Calculated properties

formula; case; functional; remark; In 1s binding energy shift in the initial-state approximation, relative to the In mean in the pristine film [eV]; defect-induced initial-state shift in the In 1s binding energy of the same atom [eV]
amorphous InGaZnO4 of low density (5.53 g/cm³); "In atom (bonded to 6 O; 3.50 Å from the defect) at an O vacancy (charge 0; the missing O was bonded to 3 In and 1 Ga; nearest metals In at 1.7 Å, Ga at 1.8 Å, In at 2.4 Å, In at 2.6 Å and Zn at 3.3 Å)"; r2SCAN meta-GGA; "not checked against measurements; a learned potential made the glass; with the core hole its sign may differ"; 0.01; 0.12